Simulation summary

With r2SCAN meta-GGA, we obtain for CaYCu2Ga4 (#38) a density of 6.265 g/cm³, a mean distance to the nearest neighbour of 2.651 Å, a lattice constant a of 6.555 Å, a lattice constant b of 4.281 Å, a lattice constant c of 10.11 Å and a mean distance from the Cu site to its first shell of neighbours of 2.803 Å.

With DFT (PBEsol), we obtain for iridium (Ir) (+1.6% biaxial strain in the (111) plane) a phonon-limited resistivity at 300 K of 5.0 μΩ cm. In the lab, unstrained Ir (Fm-3m) shows a resistivity of 5.3 μΩ cm (298 K, near room temperature).